Calculations on an In atom (neighbours O at 2.02, 2.04, 2.10, 2.17 and 2.39 Å; nearest metal Zn at 2.95 Å; 4.6 Å from the defect) at interstitial H (charge 0; as H on metal; nearest metals In at 1.8 Å, Ga at 3.0 Å, Ga at 3.6 Å, Zn at 3.6 Å and Zn at 4.3 Å) in low-density non-crystalline InGaZnO₄ (mass density 4.75 g/cm³) with DFT (r2SCAN) (remark: a learned potential made the glass; the structure isn't a minimum in HSE06; this form is never the stable one in HSE06) yield a site-projected s spin magnetisation (PAW sphere) of -0.003 electrons, an atomic p spin population (PAW sphere) of 0.001 electrons and a n_d↑ − n_d↓ in the atom's PAW sphere of 0.003 electrons.